Calculated properties

crystal; space group; case; functional; calculated energy band gap [eV]
(11-20) Sn2GeSi surface; R3m, No. 160; H-capped slab of thickness 4.3 Å; DFT (PBEsol); 1.69